Task: estimate the WC result for the ordered Sc$_{0.6}$Al$_{0.4}$N(010) surface (Immm, No. 71) (6.6 Å film) (remark: doubtful: it includes the strain energy of another functional's geometry).
Answer: surface energy σ 1.34 J/m²

Q: What does GGA-PBE give for the NiCuAl(010) surface (Imm2, No. 44) (5.0 Å film)?
A: The surface energy σ is 1.83 J/m².

Q: What does GGA-PBE give for the (11-20) surface of PbSi2Ge3 (P3m1) (6.2 Å film)?
A: The surface energy σ is 0.60 J/m².

Task: estimate the PBE+D3(BJ) result for the (100) surface of Ga2InPAs2 (I-4m2) (4.0 Å film) (remark: doubtful: it includes the strain energy of another functional's geometry).
Answer: surface energy σ 0.70 J/m²

Task: estimate the EAM (force field) result for the Au$_{2}$Cu(0001) surface (P$\bar{3}$m1, No. 164) (19.9 Å film).
Answer: surface energy σ 1.19 J/m²

Q: What does PET-OMat-S (machine-learned potential) give for the CaPd$_{2}$Ge$_{2}$(100) surface (I4/mmm, No. 139) (6.5 Å film)?
A: The surface energy σ is 0.86 J/m².

Task: estimate the PET-OMat-S (machine-learned potential) result for the (11-20) surface of GaSe (P63/mmc) (5.8 Å film).
Answer: surface energy σ 0.33 J/m²

Task: estimate the PET-OMat-S (machine-learned potential) result for the WGeSi(100) surface (I4mm, No. 107) (4.9 Å film).
Answer: surface energy σ 2.00 J/m²

Task: estimate the r2SCAN meta-GGA result for the ordered In$_{0.8}$Ga$_{0.2}$Sb(100) surface (Imm2, No. 44) (6.8 Å film) (remark: doubtful: it includes the strain energy of another functional's geometry).
Answer: surface energy σ 0.48 J/m²

Q: What does Stillinger-Weber (force field) give for the (10-10) surface of Zn3SSe2 (P63mc) (10.3 Å film)?
A: The surface energy σ is 0.87 J/m².

Q: What does rSCAN give for the Pb$_{3}$HgSeTe$_{3}$(010) surface (Amm2, No. 38) (12.1 Å film) (remark: doubtful: it includes the strain energy of another functional's geometry)?
A: The surface energy σ is 0.20 J/m².

Task: estimate the DFT-LDA result for the wurtzite CdSe(11$\bar{2}$0) surface (P6$_{3}$mc, No. 186) (8.6 Å film) (remark: doubtful: it includes the strain energy of another functional's geometry).
Answer: surface energy σ 0.39 J/m²